DFT results

1. AlLaNi (P-62m), +0.8% equibiaxial strain in (0001): PET-OMAD-S (machine-learned potential) strain energy 0.742 meV per atom, avg. in-plane stress (+ = tension) 0.790 GPa